crystal	case	method	A(⁷Li) principal value (smallest in magnitude) [MHz]	A(⁷Li) principal value (middle in magnitude) [MHz]	largest-magnitude principal component of the ⁷Li HFC tensor [MHz]
β-gallium(III) oxide	Li-N pair (Li_Ga–N_O), charge 0, spin 1/2, on the O site with 3 Ga at a mean 1.91 Å and the Ga site with 6 O at a mean 2.00 Å, about C1 symmetry, nucleus: Li with 5 O at 1.94 to 2.22 Å, part of the defect, 2.98 Å from the atom with the most spin	DFT-HSE06	-1.20	-1.26	2.06